| formula | space group | case | theory | remark | result |
|---|---|---|---|---|---|
| cubic Cr2Ru | Fd-3m | - | DFT (LDA) | - | density of states within about 0.2 eV of the Fermi level 0.777 states/eV per atom |
| Ir3Ge | Pm-3m | - | MS2 | - | density of states within about 0.2 eV of the Fermi level 0.999 states/eV per atom; mean Fermi velocity 2.744 10⁵ m/s |
| rhombohedral SrY4S5 | R-3m | at the lattice parameters of SrY4Se5 | vdW-DF3-opt2 | doubtful: the k-mesh, or the interpolation on it, may be too coarse | density of states within about 0.2 eV of the Fermi level 0.381 states/eV per atom |
| orthorhombic Au4In3Sb | Cmmm | - | DFT-PBEsol | - | density of states within about 0.2 eV of the Fermi level 0.392 states/eV per atom |
| hexagonal CaAu3Ni2 | P6/mmm | at the lattice parameters of BaAu3Ni2 | vdW-DF-cx | - | density of states within about 0.2 eV of the Fermi level 0.742 states/eV per atom; largest spin moment on one atom 0.000 μB |
| trigonal Cu2TiN2 | P-3m1 | - | hybrid DFT (HSE06) | - | density of states within about 0.2 eV of the Fermi level 0.101 states/eV per atom |
| B2 lanthanum bismuthide | - | - | MS0 | - | density of states within about 0.2 eV of the Fermi level 0.776 states/eV per atom; mean Fermi velocity 3.815 10⁵ m/s |
| SnVS4 | R3m | - | r2SCAN+D3(BJ) | - | density of states within about 0.2 eV of the Fermi level 0.199 states/eV per atom; spin polarisation near the Fermi level 55.34 %; largest spin moment on one atom 1.237 μB |
| tetragonal CaSc2CSn | P4/mmm | - | LAK | - | density of states within about 0.2 eV of the Fermi level 0.114 states/eV per atom |
| SrCuMnGe2 | I-4m2 | - | PBEsol+SOC | - | density of states within about 0.2 eV of the Fermi level 0.530 states/eV per atom; largest spin moment on one atom 3.186 μB; largest orbital moment on one atom, in size 0.013 μB |
| monoclinic Pt2RuNiSi4 | Pm | - | DFT (LDA) | - | density of states within about 0.2 eV of the Fermi level 0.357 states/eV per atom |
| orthorhombic ScCoC2 | Amm2 | - | DFT (r2SCAN) | - | density of states within about 0.2 eV of the Fermi level 0.360 states/eV per atom; shear modulus (Hill average) 103.5 GPa; Young's modulus (Hill average) 263.4 GPa; Poisson's ratio (Hill average) 0.273; longitudinal speed of sound in a polycrystal 8.063 km/s; transverse speed of sound in a polycrystal 4.506 km/s |
| orthorhombic Fe5Ir | Cmmm | - | DFT (r2SCAN) | - | density of states within about 0.2 eV of the Fermi level 0.502 states/eV per atom; spin polarisation near the Fermi level -49.90 %; largest spin moment on one atom 2.955 μB |
| rhombohedral PdPt3GeSi3 | R3m | - | LAK | - | density of states within about 0.2 eV of the Fermi level 0.163 states/eV per atom |
| hexagonal HoFe3B2 | P6/mmm | - | MGGAC | doubtful | density of states within about 0.2 eV of the Fermi level 1.204 states/eV per atom |
| antiperovskite FeCo3N | - | uniaxially strained by -1.2% along [110] | hybrid DFT (HSE06) | - | density of states within about 0.2 eV of the Fermi level 0.083 states/eV per atom; spin polarisation near the Fermi level -21.09 %; largest spin moment on one atom 3.407 μB |